We ran Boltzmann equation in PET-MAD, on a structure that the potential relaxed and DFT didn't on RbWSbO6 (Ima2) (temperature: 300) and found that its mean lattice thermal conductivity at 300 K by the Boltzmann equation in a learned potential is 2.18 W/(m K), its lattice thermal conductivity in its best direction at 300 K by the Boltzmann equation in a learned potential is 2.57 W/(m K), its lattice thermal conductivity in its worst direction at 300 K by the Boltzmann equation in a learned potential is 1.93 W/(m K), its ratio of the best direction's lattice thermal conductivity to the worst's at 300 K by the Boltzmann equation in a learned potential is 1.33, its mean lattice thermal conductivity with one isotope of each element at 300 K by the Boltzmann equation in a learned potential is 2.19 W/(m K) and its mean width of the phonons, as a share of their frequency, at 300 K by the Boltzmann equation in a learned potential is 2.40 %.
When La3Cu3BiSb3 (R3m) is calculated with DFT-r2SCAN, the volume is 26.5 Å³ per atom.
We ran r2SCAN's bands fitted to HSE06's (with spin-orbit coupling) on BiCdTeI₃ (P3m1, No. 156) (temperature: 900, bands: hse06, carriers: electrons, doping: 19) and found that its band gap of the bands used, in HSE06 with spin-orbit coupling is 0.87 eV.
When the (102) surface of SeCl2 (P212121) is calculated with r2SCAN+D4, the surface energy is 0.13 J/m².
We ran Boltzmann equation in PET-MAD, on a structure that the potential relaxed and DFT didn't on YPtSbO₆ (P312, No. 149) (temperature: 300) and found that its mean lattice thermal conductivity at 300 K by the Boltzmann equation in a learned potential is 12.46 W/(m K), its lattice thermal conductivity in its best direction at 300 K by the Boltzmann equation in a learned potential is 14.31 W/(m K), its lattice thermal conductivity in its worst direction at 300 K by the Boltzmann equation in a learned potential is 8.78 W/(m K), its ratio of the best direction's lattice thermal conductivity to the worst's at 300 K by the Boltzmann equation in a learned potential is 1.63, its mean lattice thermal conductivity with one isotope of each element at 300 K by the Boltzmann equation in a learned potential is 12.51 W/(m K) and its mean width of the phonons, as a share of their frequency, at 300 K by the Boltzmann equation in a learned potential is 0.71 %.
When the Cs₂NiTe₂ (701) surface (Pnnm, No. 58) (spin-unpolarized) is calculated with r2SCAN+rVV10, the surface energy is 0.33 J/m².
We ran r2SCAN+U on kagome-staircase nickel orthovanadate (remark: with a line 87% as strong at 663 cm⁻¹) and found that its frequency of the strongest infrared line is 791 cm⁻¹.
We ran DFT-HSE06 on LiLu₂AgMg₈S₁₂ (C2, No. 5) and found that its theoretical band gap is 3.62 eV.
We ran strained cells' levels (r2SCAN, without spin-orbit coupling) on Cd₂AuGaTe₄ (I4̄, No. 82) (temperature: 600, bands: hse06, carriers: holes, doping: 19) and found that its holes' deformation potential is 2.2 eV.
We ran r2SCAN, for the best-conducting or the mean polarisation on ScTi13N16 (P4/mmm) and found that its energy of the lowest plasmon for the best-conducting or the mean polarisation is 1.57 eV.
We ran Boltzmann equation in r2SCAN+rVV10 on Nb2SiTe4 (P21/c) (temperature: 300) and found that its mean lattice thermal conductivity at 300 K by the Boltzmann equation in r2SCAN is 12.18 W/(m K), its lattice thermal conductivity in r2SCAN with dispersion forces at 300 K in the worst direction is 1.52 W/(m K), its ratio of the best direction's lattice thermal conductivity to the worst's at 300 K by the Boltzmann equation in r2SCAN is 11.94, its mean width of the phonons, as a share of their frequency, in r2SCAN with dispersion forces at 300 K is 0.7 % and its share of the lattice thermal conductivity that is tunnelling between modes at 300 K by the Boltzmann equation in r2SCAN is 1.36 %.
When the RbTiF₅ (110) surface (Imma, No. 74) is calculated with DFT-r2SCAN, the surface energy is 0.17 J/m².
We ran phonons alone in r2SCAN, at 300 K on Ni₂InGa (Pmm2, No. 25) (spin-orbit: if heavy) and found that its phonon-limited resistivity at 300 K in r2SCAN, with any correction for spin-orbit coupling is 9.05 μΩ cm and its mean free path of electrons at 300 K in r2SCAN, with any correction for spin-orbit coupling is 13.4 nm.
We ran DFT-r2SCAN on Sr₄HgAl₆O₁₄ (P4₂/mnm, No. 136) and found that its bulk modulus is 77 GPa.
We ran DFT-r2SCAN on Te2Se (C2) and found that its volume is 33.3 Å³ per atom.
We ran DFT-r2SCAN on the TlBaPrSc₂Se₂S₄ (110) surface (Cc, No. 9) and found that its surface energy is 0.45 J/m².
When the (100) surface of TiNiSi (F-43m) (no spin) is calculated with DFT-r2SCAN, the surface energy is 2.54 J/m².
We ran the RPA on the rivals' mixture (on r2SCAN's orbitals) on Nb₄CN₂ (Cmmm, No. 65) and found that its energy above the rivals' mixture by the RPA is 39 meV per atom.
We ran r2SCAN+rVV10 on SrSe₃ (Pca2₁, No. 29) and found that its energy of formation is -1.15 eV per atom.
When BeB2S4 (I-4) is calculated with DFT-HSE06, the theoretical least direct gap is 3.30 eV.
We ran r2SCAN, without spin-orbit coupling, over all directions on Sr₂CdH₄F₂ (I4/mmm, No. 139) and found that its mean electron mass is 0.45 electron masses.
We ran DFT-r2SCAN on ZnBe₃₁O₃₂ (P4̄3m, No. 215) and found that its energy of formation is -2.91 eV per atom.
We ran optB86b-vdW on Sr2N (R-3m) and found that its energy of formation is -0.69 eV per atom.
We ran linear response in r2SCAN on LaAg3Zn2 (P6/mmm) (spin-orbit: if heavy) and found that its electron-phonon coupling λ in r2SCAN, with any correction for spin-orbit coupling is 0.52.